DFT results

Formula & Symmetry & Case & Functional & Remark & Result \\
\hline
Fe3Ge & P6_3/mmc & (0001) facet, 4.0 Å film & DFT (LDA) & - & vacuum work function 5.09 eV \\
Si4Ti3W & Pmm2 & substitutional scandium on the titanium site (site 1 of 3), 1 in 12 & r²SCAN+rVV10 & doubtful: it includes the strain energy of another functional's geometry & substitution energy 0.51 eV \\